DFT results

Compound & Symmetry & Case & Method & Result \\
\hline
BiRhS & P213 & - & r2SCAN+rVV10 & G-modulus 69 GPa; elastic modulus (E) 175 GPa \\
HfTiN2 & P63/mmc & - & r2SCAN & G-modulus 178 GPa; elastic modulus (E) 437 GPa \\
tetragonal Zr-Cd compound ZrCd$_2$ & I4/mmm & - & PBEsol & calculated energy band gap 0.0 eV \\
tetragonal barium nickel oxide (Ba$_2$NiO$_4$) & I4/mmm & - & r2SCAN & G-modulus 48 GPa; elastic modulus (E) 123 GPa \\
(100)-oriented cristobalite-type BAsO$_4$ surface & - & - & r2SCAN & surface formation energy 0.7 J/m2 \\
orthorhombic MgAl$_3$ON$_3$ & Pmn2$_1$ & - & HSE06 & magnetic moment 0.0 μB per atom \\
orthorhombic lead lanthanum tin sulfide (Pb$_3$La$_2$Sn$_3$S$_{12}$) & Pmc2$_1$ & - & HSE06 & m*$_{DOS}$,e (HSE06) 0.28 m_0; HSE06 Fermi surface complexity factor for electrons 1; minimum eigenvalue of the electron effective mass tensor at the HSE06 level 0.22 m_0; m$_e$* (HSE06, heaviest direction) 0.37 m_0; minimum vertical separation between the two lowest conduction bands near the CBM (HSE06) 0.33 eV; assured electron complexity factor (HSE06) 1 \\
triclinic bismuth mercury tantalum fluoride (Bi$_2$Hg$_4$TaF$_{12}$) & P1 & - & r2SCAN+rVV10 & reflectivity difference ΔR between polarisations at λ = 633 nm 71 points \\
orthorhombic K$_2$CuVSe$_2$S$_2$ & Fdd2 & - & r2SCAN & density ρ 3.25 g/cm3; energy above the convex hull of competing phases 19 meV/atom; cohesive energy (E$_{coh}$) 3.77 eV per atom \\
tetragonal ordered Mg$_{0.25}$Hg$_{0.75}$S & I$\bar{4}$2m & temperature: 900, bands: hse06, carriers: electrons, doping: 19 & strained cells' levels (r2SCAN, without spin-orbit coupling) & electron deformation potential 3.9 eV \\
rhombohedral zinc indium aluminum oxide (Zn$_3$InAlO$_6$) & R3m & - & r2SCAN, Reuss's bound at 300 K & B$_R$ (300 K, r2SCAN) 165.2 GPa \\
RbKSnSi3As6 & C2/c & temperature: 300 & r2SCAN & c-axis phonon thermal conductivity κ$_{ph}$ at T = 300 K (Boltzmann transport equation, r²SCAN meta-GGA) 0.26 W/(m·K) \\